Q: What does DD-PBE0 on HSE06 geometries give for a C-on-O substitution paired with a Sr-on-Hf substitution in monoclinic hafnia (charge -1, spin 1/2, on the O site with 3 Hf at a mean 2.08 Å, about C1 symmetry, nucleus: Sr with 6 O at 2.27 to 2.48 Å, part of the defect, 2.86 Å from the atom with the most spin) (remark: the isotropic part lacks core polarization)?
A: The isotropic ⁸⁷Sr hyperfine coupling constant is 1.82 MHz and the ⁸⁷Sr anisotropic hyperfine coupling b (A∥ = a + 2b) is -0.27 MHz.

Task: estimate the ωB97X-D3(BJ) result for the transition state of the gas-phase ligand exchange SiH2Cl2 + Si(CH3)3(N(CH3)2) → SiHCl2N(CH3)2 + SiH(CH3)3 (reaction path with spin multiplicity 1).
Answer: bond-forming Si···H distance 1.65 Å and Mayer bond order between the bond-forming Si and H atoms 0.51

Q: What does HSE06-D3(BJ)//r2SCAN+rVV10 with a ωB97M-V cluster correction give for the etch step (*Ge)(*GeH)2Ge• + CF3I(g) → (*Ge)(*GeH)2GeI + CF3(g) (the dangling bond taking I from CF3I) on (110) surface of germanium with every outermost atom terminated by a single hydrogen atom (A_cell = 1.36 nm²) (remark: r2SCAN+rVV10 missed its lab check on barriers; no saddle was found; semilocal DFT tends to lower or remove radicals' barriers; the barrier from the intact adsorbed state is unknown)?
A: The overall reaction barrier, taken as the greatest climb from any state to a later one on the energy profile including desorption is 0.12 eV.

Q: What does r2SCAN + harmonic transition-state theory give for a Si•(O₂Si) dangling bond near the Si(110)/SiO2 boundary (1.4 Å into the amorphous SiO2 from interface 1, total charge 0, reaction: Si• + NH3 → Si-NH2 + H) (remark: one path at one site in one model; the bonds that change differ from those named; the released atom ends up bonded, not free; only one step of a longer route, starting from an intermediate; only H's modes are counted; no tunnelling; not checked against measurements)?
A: The factor by which the reverse reaction is faster with hydrogen than with deuterium at 125 °C is 1.7 and the factor by which the reverse reaction is faster with hydrogen than with deuterium at 400 °C is 1.5.